r²SCAN+U predicts that orthorhombic NdFeO₃ (remark: 4f levels left out) has a computed direct gap Eg^dir of 2.69 eV. Measurements on it find an optical gap of 2.06 eV (orthorhombic).
DFT (r2SCAN) gives CaNi₃Zn₂(202̄1) surface [No. 191] (spin-paired calculation) a vacuum work function of 3.82 eV.
r²SCAN+rVV10 gives Sb2TeI [R-3m] a calculated density of 5.87 g/cm3, a formation energy with respect to competing phases of 17 meV/atom, an E_coh per atom of 2.57 eV atom⁻¹ and a density of states at the Fermi level of 0.00 per eV per atom.
DFT (r2SCAN) gives CdGaPS(112̄0) surface [No. 160] a surface energy per unit area of 0.60 J m-2.